DFT results

When a N_O center in Bi12TiO20 (No. 197) (Wyckoff position 8c at (0.19, 0.19, 0.19)) is calculated with r2SCAN with HSE06 band edges, the emission width at 300 K (electron capture at charge 0) is 0.58 eV.

We ran HSE06 on a Cl_O center in MgZnO2 (No. 26) (on the 2a site, fractional coordinates 0, 0.16, 0.62) and found that its transition level above valence band (+1/0) is 3.77 eV and its transition level below conduction band (+1/0) is 0.08 eV.

When F on O's site in BaTi5O11 (P21/c) (site 4e at 0.21 0.57 0.67, in the growth that favours it most) is calculated with r2SCAN with HSE06 band edges (remark: further charges may be stable), the formation energy with Fermi level at valence band top (charge +1) is -3.27 eV and the formation energy with Fermi level at valence band top (charge 0) is 0.41 eV.

When diffusion of interstitial phosphorus in silica (SiO2) (α-quartz, q = -1) is calculated with RPA+ on r2SCAN's orbitals (remark: this method missed its lab check), the migration barrier (along [0 0 1]) is 1.38 eV.